Simulation summary

crystal  system  method  result
[MoOF5(OH)]²⁻ in aqueous solution  singlet complex with a pentagonal-bipyramidal structure  B3LYP-D4/C-PCM with 12 explicit outer waters  mean bond length from Mo to F 1.986 Å; mean bond length from Mo to oxo 1.703 Å; mean bond length from Mo to hydroxide 1.977 Å; number of hydrogen bonds donated to the outer waters 1; number of hydrogen bonds accepted from the outer waters 7
[MoF4(OH)(H2O)]⁻(aq)  oct., spin mult. 3  B3LYP-D4/C-PCM with 12 explicit outer waters  mean bond length from Mo to F 1.985 Å; mean bond length from Mo to hydroxide 1.933 Å; mean bond length from Mo to water 2.130 Å; number of hydrogen bonds donated to the outer waters 3; number of hydrogen bonds accepted from the outer waters 6